Computed values

Crystal  System  Functional  Remark  Adsorption energy of the reactant before it reacts (negative values mean binding) [eV]
α-cristobalite SiO2(101) terminated by 4.9 non-geminal single silanol groups per nm²  reaction O-AlMe(OiPr)* + OH → O-Al(OH)(OiPr)* + Me (ligand's substitution by a radical; following O-H* + AlMe2(OiPr) → O-AlMe(OiPr)* + CH4; the grafted Al is bonded to one O and one OH of the surface), 1.63 nm² cell  rev-vdW-DF2//r²SCAN+rVV10  not checked against measurements; an electron probably moves on adsorption; the surface has already gained unpaired spins  -1.87